{"compound": "(010)-oriented Mg8Ag2In surface", "space_group": "Imm2", "system": "21.3 Å thick", "method": "optB86b-vdW", "remark": "doubtful", "work function [eV]": 3.84}
{"compound": "Pd5Au2Te", "space_group": "I4/mmm", "system": "(100) surface, 10.2 Å film", "method": "r²SCAN", "work function [eV]": 4.88}
{"compound": "(110)-oriented V3Mo2Rh surface", "space_group": "P4/mmm", "system": "6.4 Å thick", "method": "SG4", "work function [eV]": 4.65}
{"compound": "(110)-oriented GdPtSi surface", "space_group": "I41md", "system": "11.6 Å thick", "method": "HSE", "work function [eV]": 3.82}
{"compound": "(100)-oriented CrCo3 surface", "space_group": "I4/mmm", "system": "3.5 Å thick", "method": "GGA-PBEsol", "work function [eV]": 4.60}
{"compound": "(11-20)-oriented ordered Ti2CGe0.5Sn0.5 surface", "space_group": "P-6m2", "system": "4.7 Å thick", "method": "r2SCAN+rVV10", "work function [eV]": 3.43}
{"compound": "BAs", "system": "(110) film, about 12 Å thick, with Sb for the outermost As", "method": "GGA-PBEsol", "work function [eV]": 4.50}
{"compound": "(100)-oriented TaNb3Mo surface", "space_group": "P-1", "system": "10.3 Å thick", "method": "GGA-PBEsol", "work function [eV]": 3.84}